[ωB97M-V//ωB97X-D3(BJ)] reaction HNSi(g) → SiN(g) + H(g), parent molecule: iminosilylene (remark: not checked against measurements): BDE at 0 K = 5.47 eV
[PBE0-D3(BJ)//ωB97X-D3(BJ)] reaction ScH2(NH2)(g) → ScH(NH2)(g) + H(g) (remark: not checked against measurements): BDE at 0 K = 2.98 eV
[B2GP-PLYP-D3(BJ)//ωB97X-D3(BJ)] reaction CF3COF(g) → CF2CFO(g) + F(g), parent molecule: trifluoroacetyl fluoride (remark: not checked against measurements): BDE at 0 K = 4.88 eV
[ωB97M-V//ωB97X-D3(BJ)] reaction SiHFBr(g) → SiFBr(g) + H(g) (remark: not checked against measurements): BDE at 0 K = 1.73 eV
[r2SCAN-D4//ωB97X-D3(BJ)] reaction CH2F(g) → CH2(g) + F(g) (remark: not checked against measurements): BDE at 0 K = 5.08 eV
[PBE0-D3(BJ)//ωB97X-D3(BJ)] gas-phase dissociation c-C3F6O → C3F5O (SMILES FC(F)(F)[C]1OC1(F)F) + F, parent molecule: hexafluoropropylene oxide (remark: not checked against measurements): BDE at 0 K = 4.92 eV
[B2GP-PLYP-D3(BJ)//ωB97X-D3(BJ)] the gas-phase dissociation SiFCl2 → SiCl2 + F (remark: not checked against measurements): BDE at 0 K = 4.64 eV
[B2GP-PLYP-D3(BJ)//ωB97X-D3(BJ)] the gas-phase dissociation Ni(CO)(PMe3) → Ni(PMe3) + CO (remark: not checked against measurements; a ground state's spin is unsure): BDE at 0 K = 2.65 eV
[B2GP-PLYP-D3(BJ)//ωB97X-D3(BJ)] gas-phase dissociation IrMe2 → IrMe + CH3 (remark: not checked against measurements): BDE at 0 K = 2.63 eV
[r2SCAN-D4//ωB97X-D3(BJ)] reaction CF2BrI(g) → CFBrI(g) + F(g) (remark: not checked against measurements): BDE at 0 K = 4.65 eV
[r2SCAN-D4//ωB97X-D3(BJ)] reaction MoO2Cl(OH)(g) → MoOCl(OH)(g) + O(g) (remark: not checked against measurements): BDE at 0 K = 6.61 eV
[PBE0-D3(BJ)//ωB97X-D3(BJ)] Ni(NH2)(g) dissociating to Ni(g) and NH2(g) (remark: not checked against measurements; the double hybrid and the other functionals disagree): BDE at 0 K = 2.64 eV
[r2SCAN-D4//ωB97X-D3(BJ)] gas-phase dissociation ZrCl(OMe)2 → Zr(OMe)2 + Cl (remark: not checked against measurements; a ground state's spin is unsure): BDE at 0 K = 5.53 eV
[B2GP-PLYP-D3(BJ)//ωB97X-D3(BJ)] gas-phase dissociation Ir(MeCp)(CO)2 → Ir(MeCp)(CO) + CO (remark: not checked against measurements; a ground state's spin is unsure): BDE at 0 K = 3.22 eV
[r2SCAN-D4//ωB97X-D3(BJ)] the gas-phase dissociation MoMe6 → MoMe5 + CH3 (remark: not checked against measurements): BDE at 0 K = 0.81 eV
[r2SCAN-D4//ωB97X-D3(BJ)] reaction CoI3(g) → CoI2(g) + I(g) (remark: not checked against measurements): BDE at 0 K = 1.58 eV